Simulation summary

## Cu2In (#15), +2.4% biaxial strain in (010), no Poisson relaxation
CHGNet 0.3.0 (machine-learned potential) results
remark: without LO-TO splitting
ω_max(Γ): 142 cm^-1

## In3AlP3As (#8)
r²SCAN results
remark: without LO-TO splitting
ω_max(Γ): 412 cm^-1

## LaAlO3 (Imma)
vdW-DF3-opt1 results
remark: without LO-TO splitting
ω_max(Γ): 758 cm^-1

## GaAl4N5 (I4/m), +1% uniaxial strain along [001]
PBEsol results
remark: without LO-TO splitting
ω_max(Γ): 690 cm^-1